PET-OMat-S (machine-learned potential) predicts that SnSiGe2 [P2, monoclinic] has a volume of 21 Å³ per atom.
PBEsol predicts that Al2CuAg [P4mm, tetragonal] (+1.5% uniaxial strain along [100]) has a volume of 15 Å³ per atom.
r²SCAN gives CuAu-ordered GaAlAs2 [P-4m2, tetragonal] (-3% biaxial strain in the (110) plane) a volume of 22 Å³ per atom.
PBEsol predicts that SnSi3O8 [C2] (+1.5% uniaxial strain along [010]) has a volume of 16 Å³ per atom.